Calculated properties

Within r2SCAN, Zn2GeAs5 (I-42m) is found to have an enthalpy of formation of -0.09 eV per atom.
Al5SiP4 (R3m) was studied in r2SCAN, for the best-conducting or the mean polarisation (remark: above a zero of ε1 at 0.85 eV that is too damped to count), where its lowest plasmon energy ħω_p (highest-conductivity or averaged polarization) equals 16.84 eV.
Within HSE06, LiMg₃Be₇BN₈ (P3m1) is found to have a magnetization M of 0.00 μ_B/atom.
Mn4Sb2S7 (P-1) was studied in PBEsol+U, on the structure from r2SCAN+rVV10, of the electrons alone, at long wavelengths, where its optical refractive index equals 3.525 and its optical birefringence equals 0.394.
Within r2SCAN+rVV10, zinc blende mercury(II) selenide(100) (F4̄3m) is found to have a γ_surf of 0.25 J m-2.
Be₄GeO₆ (P3) (carriers: electrons) was studied in PBEsol, with the gap widened to HSE06's, where its ε_∞ (scissor-corrected to the HSE06 gap) equals 2.9 and its static dielectric constant ε_0 with a scissor correction to the HSE06 gap equals 7.7.
MgTiAs₂O₆ (P3m1) was studied in r2SCAN, where its calculated band-gap energy equals 2.11 eV.
Within HSE06, Ba₃Ir₂O₉ (P6₃/mmc) is found to have a volume per atom of 14.7 A^3/atom.
Be₂GeO₄ (I4̄2d) was studied in r2SCAN, where its magnetization M equals 0.00 μ_B/atom.
LiPtAsO₅ (P1̄) was studied in HSE06, where its calculated band-gap energy equals 3.71 eV.
Ti₆Ga₂O (Fm3̄m) was studied in r2SCAN, where its lattice thermal conductivity along the most conductive direction at 300 K (BTE, r2SCAN) equals 12.88 W/(m K) and its fraction of bulk lattice thermal conductivity retained at a grain size of 50 nm at 300 K (r2SCAN) equals 61 %.
Within phonons at Γ and the response to a field (r2SCAN), indium(II) sulfide (InS) (P6₃/mmc) (temperature: 900, bands: hse06, carriers: holes, doping: 19) is found to have a static dielectric constant used in AMSET of 8.2 and an effective PO phonon energy ħω_PO of 38 meV.
GaCrF6 (R-3) (temperature: 300, mass of: Ga, mass: 27.0) was studied in Boltzmann equation in the hybrid HSE06, with Ga's mass set to 27 (remark: without scattering by spins), where its lattice thermal conductivity along the b axis at 300 K from the Boltzmann transport equation in HSE06 with the atomic mass of one element changed equals 8.37 W/(m K) and its κ_lat,c (300 K, BTE, HSE06, mass substitution on one element) equals 12.59 W/(m K).
Mg₆Pd₃Sn(0001) (P3̄m1) was studied in r2SCAN, where its γ_surf equals 0.71 J m-2.
Within Boltzmann equation in r2SCAN, LiMg2GaTe4 (I-42m) (temperature: 300) is found to have a mean phonon thermal conductivity at 300 K calculated with the r2SCAN functional of 7.1 W/(m K), a lattice thermal conductivity along the least conductive direction at 300 K (BTE, r2SCAN) of 6.39 W/(m K), a κ_L,max/κ_L,min at 300 K (r2SCAN, BTE) of 1.31, a mean ratio of phonon line width to phonon frequency at 300 K (DFT-BTE, r2SCAN) of 1.12 % and a relative coherence contribution to the lattice thermal conductivity at 300 K (BTE, r2SCAN) of 0.97 %.
Within HSE06, of the electrons alone, at long wavelengths, ordered PbZr₀.₇₅Ti₀.₂₅O₃ (R3m) is found to have an optical refractive index of 2.291 and an optical birefringence of 0.078.
Within HSE06, Bi₇TaO₁₆ (P1̄) is found to have a calculated band-gap energy of 2.48 eV.
Within an independent-particle absorption spectrum (r2SCAN, shifted to HSE06's gap), aluminium antimonide (AlSb) is found to have a long-wavelength birefringence in the independent-particle approximation of 0.000, a variation of the optical absorption onset with polarisation of 0.00 eV, an index of refraction n(λ → ∞) at the independent-particle level of 3.12, an independent-particle electronic dielectric constant of 9.76 and a calculated optical absorption edge minus bandgap of 0.98 eV. Experimentally, it has a refractive index of 3.445 (at 1100 nm, 300 K, transmission and reflectance) and an electronic permittivity of 10.24 (cubic).
Within r2SCAN, Li₃CaSbO₅(111̄) (P1̄) is found to have an E_vac − E_VBM of 5.68 eV.
MgTa₄O₁₁ (C2) was studied in r2SCAN, where its magnetization M equals 0.00 μ_B/atom.
LiLaTi2Te6 (Cmc21) was studied in r2SCAN, where its incompressibility equals 35 GPa.
Within r2SCAN, CaNi2Si2 (I4/mmm) is found to have a volume per atom of 15.1 A^3/atom.
KPb₄LaSe₆ (I4₁/amd) (temperature: 300, mass of: K, mass: 204.4) was studied in Boltzmann equation in r2SCAN+rVV10, with K's mass set to 204.4, where its four-phonon contribution to the total scattering rate of heat-carrying phonons at 300 K with one element's mass modified (BTE, r2SCAN) equals 16.3 %, its phonon mean free path at 50% cumulative lattice thermal conductivity at 300 K (BTE, r2SCAN, one element's mass changed) equals 7.2 nm, its lattice thermal conductivity along the a axis at 300 K from the Boltzmann transport equation in r2SCAN with the atomic mass of one element changed equals 1.37 W/(m K), its phonon thermal conductivity along the b axis at T = 300 K from r²SCAN Boltzmann transport calculations with the mass of one atomic species modified equals 1.37 W/(m K) and its c-axis lattice thermal conductivity at 300 K from the Boltzmann transport equation in r2SCAN with the atomic mass of one element altered equals 0.93 W/(m K).
Tm₃O₄F(0001) (R3̄m) was studied in r2SCAN, where its γ_surf equals 0.44 J m-2.
ZrNb₂Be₂Ge₂ (Immm) (spin-orbit: if heavy) was studied in phonons alone in r2SCAN, at 300 K, where its intrinsic (phonon-limited) resistivity ρ_e-ph at T = 300 K (r²SCAN plus SOC correction, if any) equals 27.16 μΩ-cm and its r2SCAN electron mean free path at 300 K, including any spin-orbit correction equals 12.4 nm.
Within HSE06, Rb₂Hf₃O₆(O₂) (P1̄) is found to have a calculated band-gap energy of 5.52 eV.
Within r2SCAN+U, bunsenite (nickel monoxide) (temperature: 300) is found to have a four-phonon contribution to the total scattering rate of heat-carrying phonons at 300 K (BTE, r2SCAN+U) of 9.1 % and a r2SCAN+U BTE phonon MFP at 50% thermal conductivity accumulation at 300 K of 161.2 nm.
Within HSE06, In₄Ta₄O₃(CN₂)F₁₆ (I4mm) (non-spin-polarized) is found to have a calculated band-gap energy of 4.11 eV.
Within derived from HSE06, and from the Bethe-Salpeter equation (on r2SCAN's bands, from G0W0's gap), with any spin-orbit correction, HfTiSn2O6 (R3) (gap: G0W0) is found to have a spin-orbit-corrected transition energy of the lowest dipole-allowed exciton of 3.21 eV.
Within r2SCAN, from the elastic constants, Li₂Ta₂TeO₉ (R3c) is found to have a v_L (polycrystal) of 6.64 km s⁻¹, a v_t (polycrystal) of 3.98 km s⁻¹ and a θ_D from the elastic constants C_ij of 596 K.
Within r2SCAN+rVV10, AgSb₃ (R3̄m) is found to have a volume per atom of 25.9 A^3/atom.
Within Boltzmann equation in PET-MAD, on a structure that the potential relaxed and DFT didn't, Mg₂ScNbO₆ (R3) (temperature: 300) is found to have an off-diagonal fraction κ_OD/κ_L at 300 K (phonon Boltzmann transport, MLFF) of 5.00 %, a τ_4ph⁻¹/τ_tot⁻¹ for heat-carrying phonons at T = 300 K (machine-learned potential, Boltzmann equation) of 3.0 %, a mean free path above which phonons carry half of the heat at 300 K (Boltzmann transport, machine-learned potential) of 36.6 nm, a lattice thermal conductivity along the a axis at 300 K from the Boltzmann transport equation with a machine learning interatomic potential of 8.93 W/(m K), a κ_lat along the b axis at 300 K from the phonon Boltzmann equation with a machine-learned potential of 8.93 W/(m K) and a lattice thermal conductivity along [001] at 300 K obtained by solving the BTE with MLIP force constants of 9.18 W/(m K).